Calculated properties

compound & symmetry & functional & electron effective mass [m_e] \\
\hline
AgMnO4 & P21/c & DFT-r2SCAN & 2.90 \\
Tl$_3$Sc$_2$PuTe$_6$ & C2/m, monoclinic & r²SCAN+rVV10 & 11.00 \\
KGe2VCl8 & P-1 & r²SCAN+U+rVV10 & 9.50 \\
LaCeTi$_2$O$_6$ & Pmn2$_1$, orthorhombic & r²SCAN+U & 1.90 \\
Na$_6$O(AsO$_4$)Br & F-43m, cubic & DFT-r2SCAN & 0.42 \\
Gd$_4$N$_2$SeS$_2$ & C2/m, monoclinic & DFT-r2SCAN & 1.10 \\
K2HgAuCl6 & C2/m & r²SCAN+rVV10 & 5.30 \\
iridium diselenide & P-1, triclinic & r²SCAN+rVV10 & 1.40 \\
ZnCN$_3$H$_6$I$_3$ & P1, triclinic & r²SCAN+rVV10 & 0.37 \\
Sb$_2$TeSe$_2$ & R-3m, rhombohedral & r²SCAN+rVV10 & 0.14 \\
Sn(SeO3)2 & P21/c & DFT-r2SCAN & 0.98 \\
Tl$_4$Sm$_3$ErS$_8$ & R-3m, rhombohedral & r²SCAN+rVV10 & 1.10 \\